Task: estimate the HSE06 hybrid DFT result for the (100) surface of La2Fe2O3S2 (I4/mmm) (3.9 Å film).
Answer: largest single-site spin moment (m_max) 3.489 μB